Relaxed structures from a DFT study of Ag on Si's site at the 90° Shockley partial in Si (Fd-3m)

They can include metastable forms and reference structures, such as a clean host or a free molecule. Learned potentials proposed many of the starting structures, and made any amorphous part.

The defect in the dipole's cell (AgSi575, charge -1), relaxed in r2SCAN:
576
Lattice="18.8602 -18.9094 0.0129 21.0645 18.9094 -0.0214 0 0 15.3992" pbc="T T T"
Si 19.632 -16.151 0.017
Si 21.821 -15.347 0.018
Si 15.049 -13.026 0.011
Si 21.735 -12.989 0.012
Si 17.273 -12.218 0.014
Si 23.921 -12.156 0.011
Si 10.545 -9.873 0.017
Si 17.256 -9.849 0.011
Si 23.905 -9.813 0.007
Si 19.484 -9.057 0.009
Si 19.525 -6.695 0.009
Si 8.26 -5.883 0.009
Si 15.072 -5.901 0.004
Si 21.756 -5.9 0.005
Si 28.36 -5.905 0.021
Si 34.839 -3.685 0.013
Si 28.439 -3.553 0.031
Si 15.174 -3.534 0.003
Si 21.873 -3.54 0.003
Si 3.68 -2.754 0.019
Si 17.449 -2.76 0.002
Si 17.746 -0.41 0.01
Si 1.08 0.396 0.029
Si 33.957 2.643 -0.009
Si 20.26 2.743 0.004
Si 7.336 2.792 0
Si 13.741 2.893 0.015
Si 22.507 3.542 0.004
Si 36.174 3.512 -0.003
Si 15.951 3.602 0.005
Si 16.013 5.937 0.008
Si 22.615 5.901 0.003
Si 29.33 5.869 0.043
Si 31.592 6.634 0.001
Si 18.226 6.702 0.002
Si 24.857 6.681 0.006
Si 18.25 9.046 0.005
Si 24.89 9.048 0.003
Si 11.642 9.065 -0.012
Si 13.847 9.829 0.023
Si 20.456 9.845 -0.002
Si 27.124 9.837 0.014
Si 20.424 12.2 -0.003
Si 27.101 12.211 0.001
Si 16.035 12.903 0.002
Si 22.632 12.995 -0.005
Si 22.538 15.354 -0.007
Si 18.116 16.126 -0.008
Si 3.346 -0.395 0.08
Si 7.629 0.429 0.07
Si 29.28 3.494 0.057
Si 13.826 12.163 0.054
Si 30.64 -2.758 0.168
Si 13.349 0.61 0.262
Si 31.258 -0.521 0.785
Si 11.135 0.616 1.254
Si 11.723 -3.426 1.804
Si 33.412 -0.634 1.75
Si 10.574 2.867 1.758
Si 16.304 -16.157 1.933
Si 18.507 -15.352 1.94
Si 18.413 -12.994 1.935
Si 25.022 -12.956 1.921
Si 13.885 -12.269 1.935
Si 20.622 -12.2 1.934
Si 13.889 -9.873 1.928
Si 20.597 -9.843 1.931
Si 27.189 -9.814 1.905
Si 16.129 -9.069 1.937
Si 29.407 -9.088 1.924
Si 9.429 -9.041 1.943
Si 22.806 -9.04 1.932
Si 29.41 -6.767 1.93
Si 16.17 -6.692 1.939
Si 22.843 -6.69 1.93
Si 9.436 -6.637 1.93
Si 18.418 -5.91 1.935
Si 25.059 -5.903 1.922
Si 11.689 -5.826 1.868
Si 25.16 -3.55 1.923
Si 4.834 -3.529 1.948
Si 18.529 -3.546 1.937
Si 33.779 -2.929 1.95
Si 20.783 -2.754 1.924
Si 14.061 -2.704 1.907
Si 21.061 -0.402 1.907
Si 27.649 -0.42 1.881
Si 23.337 0.389 1.854
Si 37.702 0.393 1.908
Si 23.613 2.741 1.921
Si 4.07 2.763 1.933
Si 16.965 2.751 1.934
Si 32.711 3.356 1.921
Si 19.191 3.54 1.93
Si 25.899 3.495 1.92
Si 6.222 3.61 1.904
Si 12.708 3.729 1.92
Si 32.71 5.779 1.917
Si 19.296 5.894 1.928
Si 25.98 5.874 1.923
Si 12.731 6.036 1.929
Si 14.947 6.737 1.933
Si 21.518 6.695 1.926
Si 8.34 6.772 1.86
Si 14.952 9.065 1.943
Si 21.555 9.055 1.926
Si 28.256 9.051 1.947
Si 17.158 9.828 1.934
Si 23.778 9.849 1.925
Si 17.128 12.165 1.938
Si 23.756 12.213 1.923
Si 19.313 12.983 1.924
Si 25.978 13.015 1.926
Si 19.219 15.334 1.918
Si 21.401 16.143 1.917
Si 21.077 18.501 1.923
Si 31.601 -5.996 2.018
Si 27.377 -2.775 1.95
Si 7.059 -2.704 1.956
Si 14.531 -0.376 2.007
Si 4.478 0.416 2
Si 16.749 0.397 1.957
Si 30.358 2.647 2.015
Si 28.233 6.662 1.974
Si 31.586 -3.667 2.084
Si 6.791 -0.337 2.106
Si 29.837 0.338 2.377
Si 11.235 -0.342 3.462
Si 34.311 0.334 3.72
Si 9.464 3.685 3.694
Si 26.09 -9.065 3.837
Si 12.775 -9.037 3.845
Si 26.1 -6.737 3.848
Si 12.795 -6.636 3.823
Si 21.86 -3.549 3.848
Si 24.087 -2.756 3.843
Si 10.663 -2.649 3.753
Si 24.308 -0.401 3.819
Si 36.602 -0.42 3.805
Si 1.098 0.404 3.845
Si 26.528 0.37 3.767
Si 33.98 2.696 3.825
Si 13.682 2.781 3.826
Si 22.515 3.54 3.843
Si 36.202 3.525 3.834
Si 22.623 5.904 3.846
Si 9.447 6.01 3.763
Si 24.867 6.689 3.842
Si 24.907 9.066 3.845
Si 20.417 12.19 3.848
Si 27.143 12.266 3.849
Si 22.622 12.987 3.846
Si 22.523 15.344 3.841
Si 18.121 16.138 3.845
Si 19.636 -16.147 3.866
Si 21.823 -15.343 3.868
Si 15.059 -13.017 3.856
Si 21.729 -12.992 3.86
Si 17.282 -12.218 3.86
Si 23.922 -12.193 3.856
Si 10.546 -9.876 3.861
Si 17.262 -9.853 3.857
Si 23.891 -9.849 3.854
Si 19.487 -9.062 3.856
Si 19.526 -6.702 3.855
Si 28.315 -6.031 3.851
Si 15.057 -5.874 3.862
Si 21.751 -5.905 3.853
Si 8.324 -5.801 3.864
Si 28.341 -3.722 3.861
Si 34.838 -3.637 3.894
Si 15.134 -3.497 3.867
Si 8.313 -3.387 3.854
Si 3.657 -2.761 3.864
Si 17.429 -2.747 3.863
Si 3.332 -0.402 3.869
Si 17.727 -0.397 3.917
Si 13.433 0.423 3.9
Si 19.999 0.391 3.864
Si 20.268 2.742 3.852
Si 26.984 2.703 3.874
Si 7.29 2.894 3.856
Si 15.899 3.549 3.854
Si 29.346 5.831 3.915
Si 15.99 5.901 3.856
Si 31.604 6.628 3.851
Si 18.208 6.676 3.853
Si 11.64 6.774 3.85
Si 18.241 9.024 3.853
Si 11.639 9.094 3.856
Si 13.857 9.817 3.876
Si 20.446 9.834 3.851
Si 27.142 9.879 3.859
Si 13.845 12.139 3.905
Si 16.032 12.935 3.871
Si 30.474 -2.854 4.023
Si 29.32 3.433 3.968
Si 7.702 0.605 4.122
Si 29.891 -0.61 4.567
Si 9.906 0.608 5.122
Si 27.681 -0.609 5.537
Si 10.442 2.852 5.626
Si 11.714 -3.436 5.738
Si 33.431 -0.437 5.725
Si 37.716 0.394 5.721
Si 8.353 6.75 5.713
Si 16.293 -16.159 5.789
Si 18.5 -15.359 5.793
Si 18.407 -13 5.79
Si 25.019 -12.943 5.795
Si 13.936 -12.213 5.783
Si 20.617 -12.209 5.788
Si 20.586 -9.854 5.785
Si 13.914 -9.836 5.77
Si 27.194 -9.826 5.758
Si 16.149 -9.052 5.781
Si 22.795 -9.06 5.779
Si 29.4 -9.063 5.792
Si 9.429 -9.049 5.788
Si 16.184 -6.685 5.777
Si 22.821 -6.714 5.78
Si 29.402 -6.74 5.799
Si 9.436 -6.647 5.785
Si 31.608 -6.002 5.839
Si 18.429 -5.908 5.779
Si 25.031 -5.942 5.774
Si 11.684 -5.834 5.762
Si 25.094 -3.608 5.776
Si 4.819 -3.542 5.781
Si 18.539 -3.55 5.777
Si 27.302 -2.895 5.767
Si 20.79 -2.754 5.776
Si 33.714 -2.804 5.784
Si 7.03 -2.706 5.771
Si 14.024 -2.699 5.817
Si 21.064 -0.404 5.783
Si 4.316 0.41 5.822
Si 16.595 0.402 5.844
Si 23.297 0.404 5.76
Si 16.95 2.745 5.783
Si 4.071 2.774 5.783
Si 23.594 2.754 5.775
Si 19.185 3.529 5.774
Si 25.866 3.532 5.772
Si 32.855 3.502 5.786
Si 6.229 3.631 5.8
Si 12.655 3.583 5.753
Si 12.7 5.928 5.761
Si 19.294 5.886 5.775
Si 25.966 5.899 5.774
Si 32.779 5.876 5.774
Si 14.914 6.69 5.782
Si 21.518 6.686 5.771
Si 28.22 6.679 5.803
Si 14.938 9.029 5.795
Si 21.554 9.046 5.772
Si 28.252 9.062 5.784
Si 17.149 9.801 5.778
Si 23.777 9.838 5.77
Si 17.131 12.14 5.777
Si 23.751 12.203 5.767
Si 19.312 12.981 5.773
Si 25.969 13.007 5.77
Si 19.227 15.339 5.769
Si 21.411 16.146 5.77
Si 21.115 18.51 5.753
Si 31.584 -3.679 5.89
Si 6.526 -0.371 5.883
Si 14.27 -0.337 5.946
Si 30.627 2.685 5.881
Si 31.247 0.376 6.169
Si 9.814 -0.373 7.308
Si 26.74 0.342 7.527
Si 10.412 -2.681 7.595
Si 24.435 -0.405 7.632
Si 34.515 0.36 7.624
Si 9.461 3.677 7.586
Si 9.439 6 7.64
Si 19.631 -16.15 7.722
Si 21.82 -15.348 7.721
Si 15.063 -13.005 7.716
Si 21.733 -12.991 7.714
Si 17.285 -12.208 7.717
Si 23.919 -12.16 7.712
Si 10.547 -9.869 7.716
Si 17.26 -9.842 7.713
Si 23.899 -9.818 7.707
Si 12.784 -9.057 7.698
Si 19.486 -9.055 7.711
Si 26.107 -9.035 7.684
Si 12.817 -6.671 7.675
Si 19.523 -6.694 7.711
Si 26.133 -6.695 7.698
Si 8.261 -5.882 7.708
Si 15.074 -5.9 7.705
Si 21.752 -5.902 7.707
Si 28.347 -5.928 7.72
Si 28.394 -3.583 7.725
Si 34.82 -3.644 7.681
Si 8.188 -3.508 7.698
Si 15.174 -3.533 7.704
Si 21.86 -3.543 7.707
Si 3.683 -2.752 7.722
Si 17.45 -2.76 7.704
Si 24.094 -2.751 7.699
Si 17.746 -0.41 7.713
Si 36.727 -0.416 7.67
Si 1.086 0.398 7.738
Si 19.987 0.391 7.696
Si 20.256 2.742 7.703
Si 27.011 2.703 7.659
Si 34.004 2.696 7.72
Si 7.335 2.792 7.7
Si 13.741 2.892 7.715
Si 22.501 3.542 7.699
Si 29.32 3.45 7.729
Si 36.215 3.539 7.709
Si 15.95 3.601 7.706
Si 29.349 5.845 7.71
Si 16.012 5.936 7.708
Si 22.612 5.901 7.7
Si 31.605 6.638 7.699
Si 11.643 6.741 7.681
Si 18.227 6.696 7.701
Si 24.854 6.684 7.7
Si 18.253 9.039 7.702
Si 11.643 9.064 7.689
Si 24.889 9.051 7.699
Si 13.852 9.819 7.72
Si 20.456 9.844 7.698
Si 27.121 9.846 7.706
Si 13.834 12.149 7.75
Si 20.426 12.2 7.697
Si 27.1 12.217 7.697
Si 16.029 12.929 7.686
Si 22.633 12.995 7.695
Si 22.542 15.354 7.694
Si 18.113 16.129 7.689
Si 3.35 -0.393 7.785
Si 7.629 0.43 7.771
Si 30.61 -2.857 7.851
Si 13.35 0.609 7.962
Si 31.156 -0.61 8.335
Si 11.135 0.615 8.954
Si 33.342 -0.622 9.385
Si 11.724 -3.426 9.505
Si 10.575 2.867 9.458
Si 18.507 -15.352 9.649
Si 18.413 -12.995 9.641
Si 25.022 -12.957 9.622
Si 13.886 -12.266 9.64
Si 20.622 -12.201 9.638
Si 13.889 -9.871 9.631
Si 20.597 -9.844 9.633
Si 27.188 -9.816 9.606
Si 16.13 -9.069 9.64
Si 29.405 -9.091 9.625
Si 9.429 -9.042 9.642
Si 22.806 -9.041 9.634
Si 29.407 -6.771 9.632
Si 16.17 -6.691 9.641
Si 22.842 -6.69 9.631
Si 9.437 -6.637 9.629
Si 18.418 -5.91 9.638
Si 25.058 -5.903 9.624
Si 11.689 -5.826 9.569
Si 25.156 -3.551 9.625
Si 4.835 -3.53 9.649
Si 18.528 -3.546 9.641
Si 33.762 -2.915 9.622
Si 20.781 -2.754 9.632
Si 14.062 -2.704 9.608
Si 21.059 -0.402 9.618
Si 27.596 -0.417 9.551
Si 23.332 0.39 9.573
Si 37.7 0.392 9.626
Si 23.609 2.743 9.611
Si 4.071 2.763 9.635
Si 16.965 2.752 9.635
Si 32.715 3.366 9.639
Si 19.191 3.539 9.631
Si 25.892 3.501 9.602
Si 6.223 3.61 9.605
Si 12.709 3.728 9.62
Si 32.71 5.787 9.625
Si 19.297 5.893 9.628
Si 25.977 5.878 9.613
Si 12.732 6.036 9.629
Si 14.947 6.737 9.634
Si 21.519 6.694 9.626
Si 28.232 6.661 9.639
Si 8.339 6.771 9.561
Si 14.952 9.064 9.645
Si 21.555 9.054 9.625
Si 28.256 9.051 9.625
Si 17.158 9.827 9.622
Si 23.779 9.848 9.624
Si 17.128 12.164 9.616
Si 23.756 12.212 9.623
Si 19.313 12.982 9.621
Si 25.979 13.014 9.625
Si 19.218 15.334 9.615
Si 21.4 16.142 9.616
Si 21.077 18.5 9.63
Si 16.304 -16.158 9.653
Si 31.605 -6.023 9.712
Si 27.373 -2.775 9.652
Si 7.06 -2.704 9.656
Si 14.533 -0.376 9.709
Si 4.481 0.417 9.703
Si 16.751 0.397 9.661
Si 30.351 2.675 9.716
Si 31.591 -3.704 9.776
Si 6.794 -0.338 9.807
Si 29.782 0.367 9.915
Si 11.235 -0.342 11.162
Si 34.21 0.276 11.439
Si 9.465 3.684 11.394
Si 26.097 -9.054 11.538
Si 12.772 -9.039 11.547
Si 26.114 -6.721 11.548
Si 12.794 -6.638 11.525
Si 24.098 -2.752 11.549
Si 10.662 -2.65 11.453
Si 24.338 -0.399 11.529
Si 36.548 -0.43 11.495
Si 1.1 0.403 11.548
Si 26.57 0.376 11.485
Si 13.683 2.781 11.526
Si 22.519 3.539 11.542
Si 36.164 3.499 11.545
Si 22.625 5.903 11.545
Si 9.447 6.009 11.463
Si 24.87 6.688 11.54
Si 18.24 9.028 11.548
Si 24.907 9.063 11.543
Si 20.446 9.833 11.55
Si 20.416 12.189 11.547
Si 27.145 12.259 11.545
Si 16.034 12.915 11.548
Si 22.621 12.985 11.545
Si 22.521 15.341 11.541
Si 18.116 16.136 11.538
Si 19.639 -16.148 11.571
Si 21.826 -15.341 11.57
Si 15.042 -13.037 11.563
Si 21.732 -12.989 11.562
Si 17.269 -12.229 11.563
Si 23.925 -12.188 11.557
Si 10.543 -9.878 11.563
Si 17.256 -9.861 11.56
Si 23.897 -9.842 11.554
Si 19.483 -9.066 11.558
Si 19.527 -6.704 11.557
Si 28.33 -6.005 11.552
Si 15.056 -5.875 11.564
Si 21.754 -5.904 11.556
Si 8.324 -5.803 11.563
Si 28.385 -3.688 11.559
Si 34.845 -3.667 11.554
Si 15.133 -3.497 11.569
Si 21.868 -3.548 11.553
Si 8.313 -3.388 11.554
Si 3.656 -2.764 11.564
Si 17.427 -2.747 11.566
Si 3.333 -0.404 11.57
Si 17.729 -0.397 11.622
Si 13.432 0.423 11.6
Si 20.002 0.391 11.574
Si 20.271 2.743 11.553
Si 26.963 2.722 11.556
Si 33.931 2.652 11.557
Si 7.292 2.894 11.556
Si 29.263 3.487 11.644
Si 15.9 3.551 11.556
Si 15.99 5.903 11.558
Si 29.325 5.862 11.586
Si 31.592 6.625 11.554
Si 18.208 6.679 11.551
Si 11.64 6.773 11.551
Si 11.638 9.093 11.557
Si 13.854 9.818 11.579
Si 27.146 9.869 11.551
Si 13.84 12.141 11.614
Si 30.529 -2.815 11.693
Si 7.704 0.604 11.823
Si 30.069 -0.513 12.075
Si 9.907 0.608 12.823
Si 27.839 -0.571 13.209
Si 10.443 2.852 13.326
Si 11.713 -3.437 13.438
Si 33.377 -0.633 13.431
Si 37.69 0.381 13.407
Si 8.354 6.752 13.412
Si 21.098 18.507 13.444
Si 16.281 -16.17 13.488
Si 18.49 -15.364 13.492
Si 18.405 -13.004 13.489
Si 25.021 -12.942 13.495
Si 13.902 -12.242 13.484
Si 20.615 -12.208 13.488
Si 13.9 -9.857 13.47
Si 20.591 -9.851 13.485
Si 27.196 -9.824 13.458
Si 9.426 -9.05 13.489
Si 16.138 -9.064 13.481
Si 22.801 -9.051 13.478
Si 29.4 -9.059 13.491
Si 16.18 -6.693 13.477
Si 22.836 -6.702 13.48
Si 29.402 -6.736 13.5
Si 9.434 -6.648 13.485
Si 31.597 -5.978 13.544
Si 18.426 -5.912 13.479
Si 25.05 -5.92 13.473
Si 11.682 -5.835 13.463
Si 18.54 -3.552 13.478
Si 25.141 -3.579 13.474
Si 4.819 -3.548 13.48
Si 33.771 -2.915 13.483
Si 20.793 -2.754 13.477
Si 27.36 -2.847 13.466
Si 7.029 -2.708 13.47
Si 14.021 -2.698 13.517
Si 21.081 -0.405 13.488
Si 4.317 0.409 13.521
Si 16.592 0.403 13.544
Si 23.324 0.401 13.47
Si 16.953 2.746 13.483
Si 4.075 2.774 13.482
Si 23.596 2.753 13.476
Si 32.733 3.424 13.489
Si 19.188 3.533 13.475
Si 25.864 3.533 13.476
Si 6.231 3.632 13.499
Si 12.656 3.583 13.453
Si 32.74 5.824 13.477
Si 12.7 5.928 13.461
Si 19.295 5.891 13.475
Si 25.965 5.899 13.476
Si 14.913 6.694 13.483
Si 21.521 6.686 13.472
Si 28.217 6.679 13.507
Si 14.936 9.033 13.498
Si 21.555 9.046 13.472
Si 28.25 9.059 13.485
Si 17.148 9.803 13.475
Si 23.779 9.835 13.471
Si 17.128 12.14 13.472
Si 23.751 12.2 13.467
Si 19.309 12.979 13.471
Si 25.971 12.998 13.469
Si 19.219 15.335 13.467
Si 21.404 16.144 13.466
Si 31.585 -3.649 13.6
Si 6.526 -0.373 13.582
Si 14.268 -0.337 13.645
Si 30.415 2.69 13.564
Ag 31.241 0.443 13.928
Si 9.814 -0.373 15.008
Si 26.833 0.343 15.222
Si 10.411 -2.682 15.295
Si 24.494 -0.402 15.332
Si 34.466 0.299 15.29
Si 9.461 3.677 15.286
Si 9.439 6 15.339
Si 12.78 -9.06 15.396
Si 26.113 -9.025 15.383
Si 12.816 -6.673 15.373
Si 26.147 -6.682 15.398
Si 8.187 -3.509 15.397
Si 24.112 -2.744 15.393
Si 36.706 -0.422 15.357
Si 19.987 0.393 15.39
Si 27.005 2.712 15.373
Si 11.643 6.742 15.38
